DFT-PBE predicts that the (11-20) facet of NaCrSe2 (sodium chromium selenide) [#166] (7.3 Å film) has an electron affinity of 3.99 eV.
HSE06@PBE predicts that a 2D sheet of aluminium nitride [#187] (1 layer) has a valence band maximum below the vacuum level of 6.22 eV. In experiments on AlN (P63mc), the ionisation energy is 9.5 eV (air-exposed epitaxial film, unchanged after sputter and anneal, synchrotron ARUPS).
MACE-MPA-0 (machine-learned potential) gives a chalcopyrite copper gallium selenide(110) slab (9.9 Å film) a γ_surf of 0.37 J/m².
MS2 predicts that the (11-20) surface of Al2GaNP2 [P3m1] (7.3 Å film) has a theoretical Eg^dir of 1.753 eV.